Calculated properties

Crystal & Space group & Functional & Remark & Result \\
\hline
CeFe4Sb12 & Im-3 & r²SCAN & - & maximum magnetic moment on an individual atom 1.18 Bohr magnetons; volume magnetization μ_0M 0.00 T; modulus of the electron spin polarization P(E_F) 100 % \\
Mn8FeGe7N16 & I-4, #82 & r²SCAN & - & maximum magnetic moment on an individual atom 3.76 Bohr magnetons; volume magnetization μ_0M 0.13 T; modulus of the electron spin polarization P(E_F) 96 %; FM stabilisation energy against the most favourable competing order -326 meV per magnetic atom \\
MgV2O3 & P-3m1, #164 & r2SCAN+U & - & maximum magnetic moment on an individual atom 2.17 Bohr magnetons; volume magnetization μ_0M 0.00 T; FM stabilisation energy against the most favourable competing order -288 meV per magnetic atom \\
Tc3O8 & P4/mmm, #123 & r²SCAN & the magnetic order is undecided & maximum magnetic moment on an individual atom 0.46 Bohr magnetons; volume magnetization μ_0M 0.00 T; modulus of the electron spin polarization P(E_F) 0.00 %; FM stabilisation energy against the most favourable competing order -1 meV per magnetic atom \\